Simulation summary

Task: estimate the r²SCAN result for an O atom (bonded to 2 In and 2 Ga at 1.83 to 2.26 Å) in amorphous InGaZnO4 generated with a cooling rate of 270 K/ps (non-defective cell, melt-quench realization 1) (remark: such values missed their lab check; a learned potential made the glass; the sign means little, as η is near 1).
Answer: ¹⁷O C_Q 2.45 MHz and electric field gradient asymmetry parameter 0.97